DFT results

(010)-oriented WSi2C3 surface in Imm2, no. 44, 14.3-Å-thick slab by DFT (PBEsol) => density of states within about 0.2 eV of the Fermi level 0.322 states/eV per atom
Sc3RhAl3Si2 in P-62m, (10-10) surface, 22.8 Å film by HSE06 hybrid DFT => density of states within about 0.2 eV of the Fermi level 0.268 states/eV per atom
(11-20)-oriented In2AuCoSb2 surface in R-3m, no. 166, 8.9-Å-thick slab by DFT (PBEsol) => density of states within about 0.2 eV of the Fermi level 0.584 states/eV per atom
Zr2Ga in P63/mmc, no. 194 by r2SCAN-L => density of states within about 0.2 eV of the Fermi level 0.941 states/eV per atom